Relaxed structures from a DFT study of a Ga vacancy near the interface of pseudomorphic Al0.5Ga0.5N on GaN(0001)

They can include metastable forms and reference structures, such as a clean host or a free molecule. Learned potentials proposed many of the starting structures, and made any amorphous part.

A periodic cell (Al40Ga119N160, charge +2, net moment 1 μB), relaxed in r2SCAN:
319
Lattice="12.7344 0 0 0 11.0283 0 0 0 25.6158" pbc="T T T"
N 0.003 1.84 0.732
N 3.183 1.838 0.687
N 6.37 1.84 0.731
N 9.55 1.838 0.686
N 1.591 4.595 0.686
N 4.778 4.597 0.731
N 7.958 4.595 0.687
N 11.145 4.597 0.731
N 0 7.352 0.685
N 3.186 7.354 0.73
N 6.366 7.352 0.686
N 9.553 7.354 0.731
N 1.594 10.111 0.732
N 4.774 10.109 0.686
N 7.962 10.111 0.731
N 11.142 10.109 0.686
Ga 4.772 0.916 1.339
Ga 11.139 0.916 1.339
Ga 3.18 3.674 1.34
Ga 9.547 3.673 1.339
Ga 1.588 6.431 1.34
Ga 7.956 6.431 1.339
Ga 6.364 9.188 1.339
Ga 12.731 9.187 1.339
Ga 1.599 0.923 1.352
Ga 7.966 0.922 1.351
Ga 0.008 3.68 1.351
Ga 6.375 3.679 1.351
Ga 4.783 6.437 1.351
Ga 11.15 6.437 1.351
Ga 3.191 9.194 1.351
Ga 9.558 9.194 1.351
N 1.592 0.921 3.306
N 4.772 0.919 3.298
N 7.959 0.921 3.305
N 11.139 0.919 3.298
N 0.001 3.678 3.306
N 3.18 3.676 3.299
N 6.367 3.678 3.306
N 9.548 3.676 3.298
N 1.588 6.433 3.299
N 4.776 6.435 3.306
N 7.956 6.433 3.298
N 11.143 6.435 3.306
N 3.184 9.192 3.306
N 6.364 9.19 3.298
N 9.551 9.192 3.306
N 12.731 9.19 3.299
Ga 3.181 1.84 3.939
Ga 6.363 1.838 3.935
Ga 9.548 1.84 3.938
Ga 12.73 1.839 3.935
Ga 1.589 4.597 3.939
Ga 4.771 4.596 3.936
Ga 7.956 4.597 3.938
Ga 11.138 4.596 3.936
Ga 3.179 7.353 3.936
Ga 6.364 7.354 3.939
Ga 9.546 7.353 3.935
Ga 12.732 7.354 3.939
Ga 1.587 10.109 3.936
Ga 4.773 10.111 3.939
Ga 7.954 10.11 3.935
Ga 11.14 10.111 3.939
N 3.183 1.839 5.892
N 6.366 1.838 5.889
N 9.55 1.838 5.891
N 12.733 1.839 5.89
N 1.591 4.596 5.893
N 4.774 4.596 5.891
N 7.958 4.596 5.891
N 11.141 4.596 5.891
N 0 7.353 5.893
N 3.182 7.352 5.891
N 6.366 7.353 5.892
N 9.549 7.352 5.89
N 1.591 10.109 5.891
N 4.775 10.11 5.892
N 7.957 10.11 5.889
N 11.142 10.11 5.892
Ga 1.592 0.919 6.527
Ga 4.777 0.919 6.528
Ga 7.96 0.919 6.529
Ga 11.143 0.92 6.527
Ga 0.001 3.676 6.528
Ga 3.185 3.676 6.529
Ga 6.368 3.675 6.528
Ga 9.551 3.676 6.527
Ga 1.593 6.434 6.529
Ga 4.776 6.433 6.529
Ga 7.96 6.433 6.528
Ga 11.143 6.434 6.528
Ga 0.001 9.191 6.529
Ga 3.185 9.19 6.529
Ga 6.369 9.191 6.528
Ga 9.551 9.19 6.527
N 1.589 0.92 8.48
N 4.774 0.919 8.479
N 7.956 0.919 8.482
N 11.14 0.92 8.479
N 3.181 3.676 8.482
N 6.366 3.675 8.481
N 9.548 3.676 8.479
N 12.732 3.676 8.483
N 1.59 6.434 8.483
N 4.773 6.434 8.483
N 7.956 6.433 8.479
N 11.14 6.434 8.483
N 3.182 9.19 8.483
N 6.366 9.191 8.48
N 9.547 9.191 8.481
N 12.732 9.191 8.482
Ga 3.182 1.837 9.114
Ga 6.364 1.838 9.119
Ga 9.548 1.839 9.116
Ga 12.73 1.836 9.116
Ga 1.59 4.596 9.116
Ga 4.773 4.594 9.115
Ga 7.957 4.596 9.116
Ga 11.136 4.594 9.114
Ga 3.18 7.352 9.118
Ga 6.366 7.354 9.115
Ga 9.544 7.353 9.116
Ga 12.732 7.353 9.116
Ga 1.588 10.111 9.115
Ga 4.775 10.111 9.116
Ga 7.954 10.109 9.12
Ga 11.138 10.111 9.114
N 3.184 1.837 11.066
N 6.363 1.836 11.075
N 9.549 1.839 11.069
N 12.729 1.834 11.072
N 1.592 4.596 11.074
N 4.774 4.593 11.07
N 7.959 4.596 11.069
N 11.134 4.592 11.069
N -0.001 7.354 11.074
N 3.178 7.351 11.08
N 6.368 7.354 11.068
N 9.543 7.352 11.072
N 1.588 10.112 11.07
N 4.777 10.111 11.069
N 7.954 10.107 11.075
N 11.139 10.112 11.066
Ga 1.591 0.922 11.701
Ga 4.773 0.918 11.712
Ga 7.958 0.919 11.703
Ga 11.136 0.918 11.711
Ga 3.187 3.671 11.7
Ga 6.369 3.675 11.702
Ga 9.544 3.673 11.713
Ga 12.727 3.673 11.69
Ga 1.588 6.432 11.702
Ga 4.779 6.431 11.695
Ga 7.954 6.431 11.711
Ga 11.134 6.431 11.69
Ga 3.184 9.197 11.696
Ga 6.364 9.189 11.714
Ga 9.549 9.191 11.702
Ga 12.729 9.198 11.7
N 0.022 3.692 13.642
N 4.806 6.448 13.649
N 11.166 6.447 13.642
N 3.211 9.214 13.649
N 1.621 0.942 13.657
N 4.743 0.902 13.679
N 7.989 0.935 13.656
N 11.108 0.901 13.678
N 3.159 3.657 13.665
N 6.398 3.693 13.656
N 9.518 3.657 13.68
N 1.558 6.416 13.703
N 7.925 6.413 13.678
N 6.333 9.171 13.681
N 9.581 9.207 13.657
N 12.704 9.182 13.665
Al 1.592 4.585 14.209
Ga 3.182 7.353 14.242
Al 12.724 7.36 14.209
Al 3.185 1.839 14.255
Ga 6.369 1.838 14.27
Al 9.547 1.837 14.259
Ga 12.729 1.839 14.267
Ga 4.779 4.595 14.266
Al 7.958 4.594 14.258
Ga 11.139 4.595 14.266
Al 6.367 7.352 14.256
Ga 9.547 7.351 14.267
Ga 1.591 10.115 14.266
Al 4.776 10.111 14.257
Ga 7.958 10.109 14.273
Al 11.14 10.111 14.255
N 1.56 4.329 16.087
N 12.488 7.46 16.086
N 0.017 1.846 16.231
N 3.157 1.815 16.157
N 9.513 1.818 16.157
N 6.402 1.856 16.232
N 4.815 4.607 16.233
N 7.926 4.575 16.157
N 11.163 4.609 16.233
N 6.347 7.335 16.156
N 9.568 7.368 16.23
N 3.433 7.499 16.163
N 1.62 10.141 16.233
N 4.753 10.104 16.156
N 7.989 10.125 16.234
N 11.104 10.096 16.155
Al 1.593 0.937 16.802
Ga 4.782 0.924 16.809
Al 7.963 0.918 16.801
Ga 11.119 0.915 16.808
Ga 3.221 3.658 16.827
Al 6.382 3.671 16.802
Ga 9.529 3.663 16.808
Al 12.684 3.651 16.825
Al 4.835 6.405 16.824
Ga 7.952 6.421 16.809
Al 11.095 6.406 16.825
Ga 6.364 9.188 16.807
Al 9.551 9.191 16.801
Ga 12.733 9.235 16.826
Al 3.19 9.262 16.823
N 1.626 0.943 18.696
N 7.994 0.939 18.695
N 0.026 3.694 18.703
N 6.403 3.696 18.696
N 4.819 6.447 18.703
N 11.17 6.449 18.702
N 3.218 9.224 18.703
N 9.585 9.21 18.695
N 4.747 0.902 18.766
N 11.107 0.903 18.765
N 3.161 3.652 18.771
N 9.518 3.658 18.766
N 7.927 6.413 18.766
N 6.335 9.171 18.765
N 12.7 9.185 18.77
N 1.566 6.42 18.986
Ga 0.003 1.832 19.346
Al 3.184 1.827 19.343
Ga 6.379 1.843 19.342
Al 9.542 1.836 19.34
Al 1.589 4.542 19.346
Al 7.954 4.591 19.341
Ga 3.231 7.381 19.34
Al 6.372 7.353 19.344
Ga 9.547 7.362 19.345
Al 12.686 7.379 19.346
Al 4.781 10.114 19.343
Ga 7.966 10.116 19.339
Al 11.128 10.114 19.342
Ga 4.791 4.595 19.354
Ga 11.143 4.597 19.354
Ga 1.598 10.122 19.353
N 3.149 1.818 21.231
N 9.515 1.818 21.23
N 1.557 4.569 21.235
N 7.924 4.575 21.231
N 6.334 7.333 21.231
N 12.694 7.337 21.235
N 4.742 10.091 21.231
N 11.106 10.09 21.23
N 0.03 1.856 21.301
N 6.399 1.857 21.3
N 4.809 4.613 21.306
N 11.172 4.613 21.306
N 3.222 7.375 21.303
N 9.581 7.371 21.301
N 1.623 10.131 21.305
N 7.991 10.128 21.299
Al 1.597 0.925 21.876
Ga 4.77 0.915 21.873
Al 7.963 0.921 21.871
Ga 11.13 0.915 21.873
Ga 3.182 3.668 21.876
Al 6.375 3.678 21.875
Ga 9.538 3.669 21.874
Al 12.733 3.676 21.877
Ga 1.585 6.43 21.868
Al 4.786 6.435 21.875
Ga 7.95 6.427 21.873
Al 11.141 6.434 21.877
Al 3.191 9.2 21.875
Ga 6.361 9.187 21.872
Al 9.554 9.194 21.872
Ga 12.724 9.194 21.876
N 1.628 0.942 23.768
N 4.741 0.9 23.83
N 7.995 0.94 23.766
N 11.108 0.9 23.83
N 0.036 3.697 23.768
N 3.15 3.657 23.831
N 6.404 3.697 23.768
N 9.516 3.657 23.83
N 1.558 6.415 23.825
N 7.925 6.414 23.83
N 4.811 6.455 23.767
N 11.178 6.455 23.767
N 3.22 9.212 23.767
N 6.333 9.171 23.829
N 9.587 9.212 23.766
N 12.7 9.172 23.83
Ga 0.004 1.841 24.395
Al 3.181 1.837 24.403
Ga 6.373 1.841 24.394
Al 9.547 1.837 24.402
Al 1.589 4.595 24.402
Ga 4.782 4.599 24.395
Al 7.956 4.594 24.403
Ga 11.146 4.598 24.395
Ga 3.188 7.356 24.393
Al 6.365 7.352 24.402
Ga 9.555 7.357 24.394
Al 12.732 7.351 24.401
Ga 1.597 10.114 24.395
Al 4.774 10.109 24.402
Ga 7.964 10.113 24.393
Al 11.139 10.109 24.403

A periodic cell (Al40Ga119N160, charge -1, net moment 2 μB), relaxed in r2SCAN:
319
Lattice="12.7344 0 0 0 11.0283 0 0 0 25.6158" pbc="T T T"
N 0.001 1.84 0.726
N 3.182 1.838 0.679
N 6.369 1.839 0.727
N 9.549 1.837 0.683
N 1.589 4.595 0.676
N 4.777 4.597 0.724
N 7.957 4.594 0.682
N 11.144 4.596 0.726
N 3.184 7.353 0.721
N 6.365 7.352 0.68
N 9.552 7.354 0.727
N 12.733 7.351 0.677
N 1.593 10.111 0.724
N 4.773 10.109 0.679
N 7.96 10.111 0.728
N 11.14 10.108 0.681
Ga 1.597 0.922 1.346
Ga 4.769 0.916 1.335
Ga 7.963 0.922 1.349
Ga 11.137 0.916 1.336
Ga 0.006 3.68 1.346
Ga 3.177 3.674 1.333
Ga 6.371 3.68 1.347
Ga 9.545 3.674 1.336
Ga 1.587 6.431 1.332
Ga 4.779 6.437 1.345
Ga 7.953 6.431 1.336
Ga 11.148 6.437 1.347
Ga 3.188 9.193 1.345
Ga 6.361 9.188 1.335
Ga 9.556 9.194 1.349
Ga 12.729 9.187 1.334
N 1.593 0.921 3.301
N 4.773 0.918 3.294
N 7.96 0.921 3.304
N 11.14 0.918 3.295
N 0.001 3.678 3.301
N 3.181 3.676 3.293
N 6.368 3.678 3.302
N 9.548 3.676 3.296
N 1.589 6.433 3.292
N 4.776 6.435 3.3
N 7.956 6.433 3.295
N 11.144 6.435 3.302
N 3.185 9.192 3.3
N 6.364 9.19 3.295
N 9.552 9.192 3.303
N 12.732 9.19 3.294
Ga 3.184 1.84 3.935
Ga 6.365 1.838 3.933
Ga 9.551 1.839 3.937
Ga 12.733 1.838 3.932
Ga 1.592 4.597 3.935
Ga 4.773 4.596 3.931
Ga 7.959 4.596 3.936
Ga 11.141 4.595 3.932
Ga 0.001 7.353 3.935
Ga 3.182 7.352 3.931
Ga 6.367 7.353 3.936
Ga 9.549 7.352 3.933
Ga 1.59 10.109 3.931
Ga 4.775 10.11 3.936
Ga 7.957 10.109 3.933
Ga 11.143 10.11 3.936
N 3.183 1.839 5.889
N 6.366 1.839 5.889
N 9.55 1.839 5.891
N 12.733 1.839 5.888
N 1.591 4.596 5.889
N 4.774 4.596 5.887
N 7.958 4.596 5.89
N 11.141 4.596 5.888
N -0.001 7.353 5.889
N 3.182 7.353 5.887
N 6.366 7.353 5.89
N 9.549 7.353 5.889
N 1.591 10.11 5.888
N 4.775 10.11 5.89
N 7.957 10.11 5.889
N 11.142 10.11 5.891
Ga 1.591 0.92 6.527
Ga 4.774 0.92 6.529
Ga 7.957 0.919 6.529
Ga 11.142 0.92 6.528
Ga -0.001 3.677 6.527
Ga 3.183 3.677 6.528
Ga 6.365 3.677 6.528
Ga 9.549 3.677 6.528
Ga 1.591 6.434 6.527
Ga 4.773 6.434 6.528
Ga 7.957 6.434 6.528
Ga 11.142 6.434 6.528
Ga 0 9.191 6.529
Ga 3.182 9.191 6.528
Ga 6.366 9.191 6.529
Ga 9.549 9.191 6.528
N 1.59 0.921 8.48
N 4.773 0.92 8.48
N 7.956 0.919 8.484
N 11.141 0.92 8.48
N 3.182 3.678 8.479
N 6.365 3.677 8.482
N 9.548 3.676 8.479
N 12.733 3.677 8.481
N 1.591 6.435 8.478
N 4.773 6.434 8.481
N 7.957 6.434 8.48
N 11.141 6.435 8.482
N -0.001 9.191 8.481
N 3.182 9.191 8.481
N 6.365 9.191 8.481
N 9.548 9.191 8.483
Ga 3.183 1.841 9.122
Ga 6.363 1.839 9.125
Ga 9.55 1.839 9.121
Ga 12.733 1.839 9.124
Ga 1.592 4.598 9.122
Ga 4.772 4.596 9.124
Ga 7.957 4.596 9.121
Ga 11.14 4.594 9.12
Ga 0.002 7.353 9.123
Ga 3.18 7.353 9.126
Ga 6.365 7.353 9.123
Ga 9.547 7.352 9.122
Ga 1.591 10.111 9.123
Ga 4.774 10.111 9.123
Ga 7.955 10.108 9.125
Ga 11.142 10.111 9.12
N 3.183 1.842 11.07
N 6.362 1.838 11.078
N 9.551 1.839 11.072
N 12.73 1.838 11.075
N 1.592 4.6 11.068
N 4.771 4.596 11.073
N 7.959 4.597 11.071
N 11.136 4.593 11.071
N 0.003 7.353 11.072
N 3.179 7.353 11.074
N 6.367 7.354 11.071
N 9.545 7.352 11.075
N 1.59 10.113 11.074
N 4.776 10.112 11.071
N 7.954 10.107 11.079
N 11.142 10.112 11.07
Ga 1.593 0.924 11.716
Ga 4.768 0.919 11.725
Ga 7.957 0.92 11.712
Ga 11.141 0.919 11.724
Ga 0.001 3.68 11.713
Ga 3.178 3.68 11.729
Ga 6.363 3.68 11.713
Ga 9.547 3.676 11.722
Ga 1.596 6.432 11.737
Ga 4.77 6.436 11.722
Ga 7.953 6.433 11.723
Ga 11.143 6.432 11.704
Ga 0 9.192 11.717
Ga 3.183 9.189 11.721
Ga 6.36 9.189 11.726
Ga 9.551 9.191 11.712
N 0.022 3.698 13.65
N 11.171 6.447 13.649
N 1.621 0.947 13.664
N 4.742 0.906 13.683
N 7.988 0.935 13.661
N 11.109 0.899 13.684
N 3.153 3.665 13.678
N 6.398 3.695 13.66
N 9.515 3.655 13.684
N 1.563 6.417 13.69
N 7.927 6.414 13.683
N 4.805 6.451 13.656
N 3.212 9.216 13.656
N 6.333 9.172 13.688
N 9.583 9.205 13.663
N 12.707 9.178 13.673
Al 0.014 7.346 14.246
Ga 6.364 1.841 14.283
Al 9.549 1.835 14.268
Ga 0.001 1.851 14.292
Al 3.181 1.853 14.281
Al 1.585 4.606 14.32
Ga 4.769 4.604 14.287
Al 7.956 4.594 14.269
Ga 11.146 4.593 14.281
Al 6.357 7.348 14.277
Ga 9.555 7.346 14.282
Ga 1.6 10.114 14.282
Al 4.768 10.111 14.278
Ga 7.958 10.106 14.285
Al 11.148 10.105 14.27
Ga 3.173 7.352 14.365
N 1.533 4.414 16.139
N 12.507 7.441 16.105
N 0.004 1.829 16.247
N 3.166 1.817 16.171
N 9.512 1.811 16.163
N 6.408 1.865 16.24
N 4.811 4.615 16.242
N 7.927 4.571 16.164
N 11.157 4.596 16.241
N 6.367 7.328 16.168
N 9.575 7.359 16.241
N 3.364 7.473 16.227
N 1.629 10.143 16.24
N 4.766 10.131 16.169
N 7.994 10.123 16.242
N 11.106 10.086 16.165
Al 1.601 0.937 16.798
Ga 4.774 0.931 16.808
Al 7.96 0.918 16.802
Ga 11.127 0.906 16.808
Al 0.009 3.673 16.803
Ga 3.147 3.711 16.798
Al 6.365 3.685 16.802
Ga 9.536 3.661 16.806
Ga 7.95 6.421 16.808
Al 11.124 6.399 16.821
Al 4.762 6.452 16.796
Ga 0.021 9.209 16.817
Al 3.206 9.192 16.796
Ga 6.351 9.18 16.799
Al 9.558 9.182 16.801
N 1.626 0.944 18.701
N 7.993 0.937 18.7
N 0.018 3.681 18.707
N 6.405 3.697 18.701
N 4.827 6.449 18.703
N 11.168 6.444 18.707
N 3.225 9.234 18.704
N 9.586 9.205 18.7
N 4.751 0.907 18.776
N 11.102 0.896 18.773
N 3.161 3.652 18.772
N 9.514 3.653 18.772
N 7.931 6.41 18.774
N 6.338 9.17 18.769
N 12.701 9.184 18.772
N 1.559 6.419 18.967
Ga 0.003 1.834 19.333
Al 3.184 1.838 19.328
Ga 6.376 1.846 19.335
Al 9.543 1.833 19.336
Al 1.587 4.562 19.302
Ga 4.78 4.601 19.328
Al 7.953 4.59 19.336
Ga 11.149 4.589 19.34
Al 6.366 7.348 19.331
Ga 3.21 7.371 19.28
Ga 9.552 7.354 19.338
Al 12.704 7.367 19.323
Ga 1.607 10.118 19.333
Al 4.777 10.114 19.332
Ga 7.965 10.111 19.331
Al 11.134 10.108 19.335
N 3.149 1.815 21.229
N 9.514 1.817 21.232
N 1.554 4.564 21.221
N 7.924 4.574 21.232
N 6.336 7.333 21.23
N 12.688 7.338 21.229
N 4.745 10.091 21.23
N 11.105 10.088 21.23
N 0.029 1.852 21.302
N 6.401 1.857 21.302
N 4.809 4.612 21.3
N 11.17 4.611 21.305
N 3.222 7.375 21.286
N 9.58 7.37 21.303
N 1.623 10.129 21.301
N 7.992 10.128 21.299
Ga 1.588 6.428 21.834
Al 1.597 0.922 21.863
Ga 4.767 0.915 21.861
Al 7.962 0.921 21.866
Ga 11.133 0.913 21.864
Al 0.003 3.676 21.86
Ga 3.176 3.671 21.855
Al 6.37 3.679 21.865
Ga 9.54 3.67 21.866
Al 4.778 6.437 21.854
Ga 7.949 6.428 21.864
Al 11.144 6.434 21.865
Al 3.19 9.192 21.855
Ga 6.359 9.185 21.861
Al 9.554 9.192 21.866
Ga 12.727 9.189 21.862
N 1.628 0.941 23.762
N 4.741 0.9 23.825
N 7.995 0.939 23.764
N 11.107 0.899 23.827
N 0.035 3.696 23.76
N 3.149 3.657 23.821
N 6.403 3.697 23.763
N 9.515 3.655 23.828
N 1.557 6.413 23.81
N 7.924 6.413 23.827
N 4.811 6.455 23.757
N 11.178 6.454 23.762
N 3.22 9.212 23.757
N 6.333 9.171 23.825
N 9.586 9.211 23.764
N 12.7 9.171 23.825
Ga 0.005 1.841 24.387
Al 3.181 1.838 24.395
Ga 6.371 1.841 24.388
Al 9.547 1.836 24.399
Al 1.589 4.596 24.389
Ga 4.779 4.6 24.384
Al 7.956 4.594 24.398
Ga 11.148 4.597 24.387
Al 0 7.35 24.39
Ga 3.186 7.354 24.379
Al 6.363 7.351 24.395
Ga 9.555 7.355 24.389
Ga 1.598 10.112 24.385
Al 4.772 10.108 24.394
Ga 7.963 10.112 24.389
Al 11.14 10.107 24.398

A periodic cell (Al40Ga119N160, net moment 3 μB), relaxed in r2SCAN:
319
Lattice="12.7344 0 0 0 11.0283 0 0 0 25.6158" pbc="T T T"
N 0.001 1.84 0.73
N 3.181 1.838 0.684
N 6.368 1.84 0.73
N 9.548 1.838 0.685
N 1.589 4.596 0.681
N 4.776 4.597 0.729
N 7.957 4.595 0.685
N 11.144 4.597 0.729
N 3.184 7.354 0.726
N 6.365 7.352 0.684
N 9.552 7.354 0.73
N 12.732 7.352 0.681
N 1.593 10.111 0.729
N 4.773 10.109 0.684
N 7.96 10.111 0.73
N 11.14 10.109 0.684
Ga 4.769 0.917 1.34
Ga 11.137 0.917 1.34
Ga 3.177 3.675 1.339
Ga 9.545 3.674 1.34
Ga 1.586 6.431 1.338
Ga 7.953 6.431 1.34
Ga 6.361 9.188 1.34
Ga 12.729 9.187 1.339
Ga 1.596 0.923 1.351
Ga 7.963 0.923 1.353
Ga 0.005 3.681 1.351
Ga 6.371 3.68 1.352
Ga 4.779 6.438 1.351
Ga 11.148 6.437 1.351
Ga 3.188 9.194 1.351
Ga 9.555 9.194 1.352
N 1.593 0.921 3.305
N 4.773 0.919 3.298
N 7.96 0.921 3.306
N 11.14 0.919 3.299
N 0.001 3.678 3.305
N 3.181 3.676 3.297
N 6.368 3.678 3.306
N 9.548 3.676 3.299
N 1.589 6.433 3.297
N 4.776 6.435 3.305
N 7.956 6.433 3.299
N 11.144 6.435 3.305
N 3.185 9.192 3.305
N 6.364 9.19 3.298
N 9.552 9.192 3.306
N 12.732 9.19 3.297
Ga 3.184 1.84 3.937
Ga 6.365 1.838 3.934
Ga 9.551 1.839 3.938
Ga 12.733 1.839 3.933
Ga 1.592 4.597 3.937
Ga 4.774 4.596 3.933
Ga 7.959 4.597 3.937
Ga 11.141 4.596 3.933
Ga 0 7.354 3.937
Ga 3.182 7.353 3.933
Ga 6.367 7.354 3.937
Ga 9.549 7.353 3.934
Ga 1.59 10.109 3.933
Ga 4.775 10.111 3.937
Ga 7.957 10.11 3.934
Ga 11.143 10.111 3.937
N 3.183 1.839 5.893
N 6.366 1.838 5.891
N 9.55 1.839 5.893
N 12.733 1.839 5.891
N 1.591 4.596 5.893
N 4.774 4.596 5.891
N 7.958 4.596 5.893
N 11.141 4.596 5.891
N -0.001 7.353 5.893
N 3.182 7.353 5.891
N 6.367 7.353 5.893
N 9.55 7.353 5.891
N 1.591 10.11 5.891
N 4.775 10.11 5.893
N 7.958 10.11 5.892
N 11.142 10.11 5.893
Ga 1.59 0.92 6.525
Ga 4.775 0.92 6.526
Ga 7.957 0.919 6.527
Ga 11.142 0.92 6.526
Ga 3.183 3.677 6.525
Ga 6.366 3.676 6.526
Ga 9.55 3.677 6.526
Ga 12.733 3.677 6.525
Ga 1.591 6.434 6.525
Ga 4.774 6.434 6.525
Ga 7.958 6.434 6.526
Ga 11.141 6.434 6.526
Ga -0.001 9.191 6.526
Ga 3.182 9.191 6.526
Ga 6.367 9.191 6.526
Ga 9.549 9.191 6.526
N 1.59 0.92 8.482
N 4.775 0.92 8.482
N 7.957 0.919 8.485
N 11.141 0.92 8.482
N 3.183 3.677 8.481
N 6.366 3.676 8.483
N 9.549 3.676 8.481
N 12.733 3.676 8.483
N 1.591 6.434 8.481
N 4.774 6.434 8.483
N 7.958 6.434 8.482
N 11.141 6.434 8.484
N -0.001 9.191 8.482
N 3.182 9.191 8.484
N 6.366 9.191 8.482
N 9.549 9.191 8.484
Ga 3.184 1.839 9.114
Ga 6.365 1.838 9.119
Ga 9.551 1.839 9.116
Ga 12.732 1.838 9.117
Ga 1.592 4.597 9.114
Ga 4.774 4.595 9.116
Ga 7.959 4.596 9.116
Ga 11.139 4.595 9.115
Ga 0 7.354 9.114
Ga 3.182 7.353 9.117
Ga 6.368 7.354 9.116
Ga 9.548 7.353 9.117
Ga 1.59 10.111 9.116
Ga 4.776 10.111 9.116
Ga 7.957 10.109 9.12
Ga 11.142 10.111 9.115
N 3.185 1.84 11.069
N 6.364 1.837 11.077
N 9.551 1.839 11.072
N 12.73 1.837 11.075
N 1.593 4.598 11.07
N 4.774 4.594 11.072
N 7.96 4.597 11.071
N 11.137 4.593 11.072
N 0.001 7.355 11.071
N 3.18 7.352 11.075
N 6.369 7.354 11.07
N 9.546 7.352 11.075
N 1.589 10.112 11.073
N 4.777 10.112 11.071
N 7.956 10.107 11.079
N 11.142 10.112 11.07
Ga 1.592 0.923 11.706
Ga 4.772 0.919 11.715
Ga 7.959 0.919 11.705
Ga 11.139 0.918 11.716
Ga 3.183 3.676 11.71
Ga 6.368 3.677 11.704
Ga 9.547 3.675 11.715
Ga 12.732 3.677 11.699
Ga 1.59 6.434 11.71
Ga 4.777 6.434 11.701
Ga 7.956 6.432 11.715
Ga 11.141 6.433 11.699
Ga 3.183 9.194 11.702
Ga 6.364 9.189 11.716
Ga 9.552 9.191 11.707
Ga 12.732 9.193 11.71
N 0.027 3.698 13.649
N 11.174 6.448 13.649
N 1.622 0.945 13.66
N 4.742 0.903 13.682
N 7.99 0.935 13.659
N 11.111 0.901 13.682
N 3.156 3.662 13.672
N 6.399 3.694 13.658
N 9.518 3.657 13.682
N 1.563 6.418 13.685
N 4.806 6.449 13.651
N 7.928 6.415 13.682
N 3.211 9.213 13.652
N 6.333 9.172 13.684
N 9.584 9.207 13.661
N 12.707 9.178 13.673
Al 1.592 4.603 14.249
Al 3.183 1.845 14.265
Ga 6.368 1.838 14.275
Al 9.55 1.837 14.263
Ga 12.733 1.845 14.278
Ga 4.777 4.598 14.273
Al 7.959 4.595 14.263
Ga 11.143 4.597 14.275
Ga 3.175 7.35 14.272
Ga 9.555 7.35 14.277
Al 0.006 7.352 14.251
Al 6.365 7.351 14.263
Ga 1.593 10.115 14.274
Al 4.772 10.11 14.264
Ga 7.96 10.108 14.277
Al 11.146 10.108 14.265
N 1.556 4.384 16.111
N 12.535 7.43 16.112
N 3.158 1.82 16.162
N 9.512 1.817 16.16
N 0.016 1.851 16.238
N 6.402 1.856 16.235
N 4.816 4.607 16.235
N 7.925 4.574 16.16
N 11.159 4.607 16.237
N 6.348 7.331 16.16
N 9.57 7.364 16.237
N 3.403 7.482 16.177
N 1.62 10.144 16.235
N 4.75 10.107 16.161
N 7.989 10.124 16.237
N 11.105 10.096 16.162
Al 1.593 0.937 16.802
Ga 4.775 0.924 16.809
Al 7.963 0.917 16.802
Ga 11.125 0.913 16.808
Ga 3.196 3.68 16.821
Al 6.378 3.674 16.803
Ga 9.534 3.666 16.808
Al 12.707 3.673 16.821
Al 4.809 6.413 16.817
Ga 7.954 6.423 16.809
Al 11.128 6.415 16.821
Ga 0.005 9.203 16.82
Al 3.183 9.236 16.817
Ga 6.358 9.184 16.805
Al 9.556 9.188 16.801
N 1.625 0.944 18.697
N 7.993 0.938 18.696
N 0.023 3.691 18.705
N 6.403 3.696 18.697
N 4.82 6.448 18.702
N 11.166 6.449 18.705
N 3.218 9.225 18.702
N 9.584 9.209 18.697
N 4.746 0.902 18.768
N 11.105 0.902 18.768
N 3.16 3.652 18.771
N 9.515 3.656 18.768
N 7.926 6.412 18.769
N 6.334 9.171 18.766
N 12.699 9.185 18.771
N 1.562 6.418 18.934
Ga 0.003 1.837 19.341
Al 3.181 1.832 19.339
Ga 6.376 1.843 19.34
Al 9.543 1.836 19.338
Al 1.588 4.57 19.321
Ga 4.785 4.597 19.346
Al 7.953 4.591 19.339
Ga 11.145 4.598 19.348
Ga 3.203 7.366 19.311
Al 6.366 7.351 19.34
Ga 9.552 7.358 19.342
Al 12.71 7.364 19.32
Ga 1.597 10.119 19.344
Al 4.775 10.111 19.339
Ga 7.966 10.113 19.337
Al 11.132 10.111 19.338
N 3.148 1.816 21.23
N 9.513 1.818 21.23
N 1.556 4.566 21.226
N 7.922 4.575 21.231
N 6.333 7.333 21.23
N 12.69 7.337 21.225
N 4.742 10.091 21.23
N 11.104 10.09 21.23
N 0.029 1.854 21.301
N 6.399 1.857 21.3
N 4.808 4.613 21.303
N 11.171 4.613 21.304
N 3.221 7.375 21.292
N 9.579 7.371 21.301
N 1.622 10.13 21.302
N 7.989 10.128 21.298
Ga 1.583 6.429 21.848
Al 1.596 0.923 21.872
Ga 4.767 0.915 21.87
Al 7.962 0.922 21.871
Ga 11.131 0.914 21.87
Al 0.002 3.678 21.869
Ga 3.175 3.67 21.868
Al 6.372 3.679 21.872
Ga 9.539 3.67 21.872
Al 4.78 6.437 21.867
Ga 7.949 6.428 21.871
Al 11.144 6.437 21.869
Al 3.189 9.194 21.867
Ga 6.358 9.186 21.869
Al 9.553 9.194 21.871
Ga 12.723 9.188 21.868
N 1.627 0.941 23.765
N 4.741 0.9 23.828
N 7.994 0.94 23.765
N 11.107 0.9 23.828
N 0.035 3.697 23.763
N 3.149 3.657 23.826
N 6.403 3.697 23.766
N 9.515 3.657 23.829
N 1.557 6.414 23.815
N 7.924 6.414 23.828
N 4.811 6.455 23.762
N 11.177 6.455 23.763
N 3.219 9.212 23.762
N 6.332 9.171 23.827
N 9.586 9.212 23.765
N 12.699 9.172 23.826
Ga 0.004 1.842 24.395
Al 3.18 1.837 24.403
Ga 6.372 1.841 24.395
Al 9.547 1.837 24.404
Al 1.588 4.596 24.398
Ga 4.78 4.599 24.393
Al 7.955 4.594 24.404
Ga 11.147 4.599 24.394
Ga 3.186 7.355 24.389
Al 6.363 7.351 24.402
Ga 9.555 7.356 24.395
Al 12.732 7.351 24.398
Ga 1.597 10.113 24.393
Al 4.772 10.108 24.402
Ga 7.963 10.113 24.395
Al 11.139 10.108 24.402
